DFT results

Task: estimate the HSE result for monoclinic Cs₃BS₃ (P2₁/c).
Answer: calculated lowest direct bandgap 3.55 eV, calculated SOC-corrected band gap 3.53 eV, D_calc 3.43 g/cc and energy relative to competing phases -115 meV/atom

Task: estimate the r2SCAN, from the elastic constants result for tetragonal Ag₈InAl₇Te₁₆ (I-4).
Answer: compressional wave speed in the polycrystal 3.59 km/s, vt (polycrystal) 1.78 km/s and elastic Debye temperature 187 K

Q: What does r²SCAN give for orthorhombic SrYAgSe₃(011) (Cmcm)?
A: The surface energy γ is 0.44 J/m².

Task: estimate the r²SCAN result for monoclinic Pr₃CoC₄(31-1) (C2/m) (without spin polarization).
Answer: surface energy γ 1.02 J/m²

Task: estimate the HSE result for CaNb2O4 (Pbcm).
Answer: calculated lowest direct bandgap 2.37 eV and calculated SOC-corrected band gap 2.10 eV

Task: estimate the r²SCAN result for trigonal ZrNb₂Fe₉ (P3m1).
Answer: E_f -0.05 eV per atom

Task: estimate the the study of a defect (r2SCAN, against HSE06's band edges) result for Sb substituting for P (Sb_{P}) in monoclinic Cu₂P₇ (C2/m).
Answer: defect formation energy at mid-gap under the most favorable growth conditions 0.32 eV

Q: What does r²SCAN give for Cu2BeGeSe4 (I-42m)?
A: The E_f is -0.43 eV per atom.